Q: What does DD-RSH-CAM give for a Ga_Zr center in monoclinic ZrO2 (No. 14) (remark: a charge may not be stable; this method missed its lab check)?
A: The lowest stable charge is -3 e.

Task: estimate the HSE06 hybrid DFT result for a Ru_In center in c-In2O3 (8a site, CN = 6 (O), d_avg = 2.18 Å).
Answer: lowest stable charge 0.00 e

Q: What does HSE06 hybrid DFT give for a Ga_Bi center in Aurivillius-phase SrBi2Ta2O9 (No. 36) (remark: a further charge may be stable; a charge may not be stable; a lower state may be missing)?
A: The lowest stable charge is -2 e.

Q: What does r²SCAN+rVV10 with HSE06 band edges give for a W_As center in monoclinic As2Se3 (No. 12) (4i lattice site, nearest-neighbour shell of 6 Se atoms, mean separation 2.68 Å) (remark: a charge may not be stable; a further charge may be stable; this method missed its lab check)?
A: The lowest stable charge is -4 e.